We ran PET-OMat-S (machine-learned potential) on Al2 Ga1 In3 N6 (P3m1, #156) (P3m1-ordered, unlike-pair fraction 12%) and found that its C44 is 63.36 GPa, its highest Γ-point phonon frequency of the simulation cell is 763.4 cm⁻¹ and its energy per atom referenced to the P3m1-ordered phase with 25% unlike pairs is -3.187 meV atom⁻¹.
When Al1 As1 In2 Sb2 (P3m1, #156) is calculated with PBE, the volume per atom is 32.2 Å3/atom.
We ran optB88-vdW on Fe1 Pt3 Zr2 (R-3m, #166) (remark: doubtful) and found that its volume per atom is 16.7 Å3/atom.
When Ba1 Ge1 H2 O4 (I-42d, #122) is calculated with HSE06@PBE, the computed Eg^dir is 6.255 eV.